Crystal & Symmetry & Case & Functional & Remark & Result \\
\hline
orthorhombic Ta$_{3}$GeC & Cmcm, no. 63 & - & r²SCAN+SOC & - & theoretical energy band gap 0.00 eV \\
cubic Ra$_{2}$LaMoO$_{6}$ & Fm-3m, no. 225 & biaxial ε$_{∥}$ = -1%, (001) plane & r²SCAN & - & atomic volume 16.2 A^3/atom \\
Zn7Rh & Fm-3m & - & HSE & doubtful: it includes the strain energy of another functional's geometry & formation enthalpy -0.20 eV/atom \\
trigonal MgCd$_{2}$Zn$_{3}$S$_{6}$ & P3m1, no. 156 & - & PET-MAD-S 1.6 (machine-learned potential) & - & stiffness matrix element C44 18.73 GPa; Poisson's ratio from the Hill-averaged bulk and shear moduli 0.345; v$_{L}$ (polycrystal) 4.870 km s⁻¹; transverse wave speed c$_{T}$ in a polycrystalline solid 2.372 km s⁻¹; θ$_{D}$ from the mean sound velocity 283.2 K \\
K4LiI5 & R-3m & - & HISS+SOC & - & theoretical E$_{g}$^dir 4.852 eV \\
monoclinic BeZnHgTe$_{3}$ & Cc, no. 9 & - & SCAN+rVV10 & doubtful: it includes the strain energy of another functional's geometry & formation enthalpy -0.32 eV/atom \\
BaSrAs2 & P-6m2 & - & rVV10 & doubtful: it includes the strain energy of another functional's geometry & formation enthalpy -1.09 eV/atom \\
hexagonal YTiPt$_{4}$Al$_{2}$ & P-6m2, no. 187 & same cell size and shape as YScPt$_{4}$Al$_{2}$ & PBEsol+DMFT & - & largest paramagnetic-state d-shell local moment at long times 0.197 Bohr magnetons; largest instantaneous d-shell moment m$_{inst}$ 1.593 Bohr magnetons; quasiparticle mass renormalisation 1.081 \\
Si3GeSn2 & I-4m2 & +1% biaxial strain in the (001) plane & PBEsol+SOC & - & atomic volume 25.5 A^3/atom \\
tetragonal CuAuZnPbSe$_{4}$ & I-4, no. 82 & same cell size and shape as CuAuZnGeSe$_{4}$ & r²SCAN+SOC & - & density of states within about 0.2 eV of the Fermi energy 0.236 states/eV per atom \\
NiAlSb & F-43m & - & r²SCAN & - & formation enthalpy -0.36 eV/atom \\
tetragonal ordered ZnTe$_{0.5}$Se$_{0.5}$ & P-4m2, no. 115 & - & AFQMC & - & cohesive energy per atom 2.641 eV/atom \\